According to r2SCAN+rVV10, a Pca2_1 Hf₀.₅Zr₀.₅O₂ (110) slab in vacuum (8 cation layers) (polar axis c, Hf and Zr in alternate planes, bare) (remark: not checked against measurements) has a ⟨M–O⟩ bond length of 2-coordinated surface O atoms of 2.00 Å, a mean Bader charge of 2-coordinate oxygen at the surface of -1.26 e, a ⟨M–O⟩ bond length of 3-coordinated surface O atoms of 2.11 Å and a mean Bader charge of 3-coordinate oxygen at the surface of -1.31 e.

According to r2SCAN+rVV10, a free-standing (-111) film of 5 cation layers cut from monoclinic (P21/c) HfO2 (in-plane lattice relaxed, with areas as cut, bare) (remark: not checked against measurements) has a ⟨M–O⟩ bond length of 2-coordinated surface O atoms of 1.97 Å, a mean Bader charge of 2-coordinate oxygen at the surface of -1.21 e, a ⟨M–O⟩ bond length of 3-coordinated surface O atoms of 2.12 Å, a mean Bader charge of 3-coordinate oxygen at the surface of -1.32 e, a ⟨M–O⟩ bond length of 4-coordinated surface O atoms of 2.17 Å and a mean Bader charge of 4-coordinate oxygen at the surface of -1.35 e.